First-principles data

* Sb₂GaPAs₂ (space group Imm2, orthorhombic): DFT-r2SCAN (remark: doubtful: it relaxed to a cell whose proportions differ from the given one's by over 8%) theoretical minimum direct band gap 1.135 eV
* C₁₄H₁₆N₂Se₆ (space group P1̄, triclinic), pressurized to 4 GPa: HSE06+D3(BJ) theoretical minimum direct band gap 1.619 eV, direction-averaged hole mass mh (harmonic mean) 1.587 m_0
* SnZrS₄ (space group P4̄m2, tetragonal), -3% uniaxial deformation along [001], cell otherwise fixed: vdW-DF2 theoretical minimum direct band gap 1.013 eV
* HfLiRbF₆ (space group P312, trigonal), constrained to the RbLiTiF₆ lattice: DFT-HSE06 theoretical minimum direct band gap 9.698 eV